[HISS] Ba2LaRuO6 in R-3, +2% uniaxial strain along [11-20] (remark: not the ground state): lowest optical-branch frequency at the BZ center (negative for an imaginary mode) = 38.08 cm^-1
[GW (G0W0@HSE06)] Ba2LaTaO6 in I4/m: computed bandgap energy = 5.55 eV